compound	space group	method	remark	E_mix (ref. Ga₅N₃As₂ and Al₅N₃As₂, both C2) [meV per atom]
AlGa₄N₃As₂	P1, No. 1	PBE0	doubtful: it includes the strain energy of another functional's geometry	9.129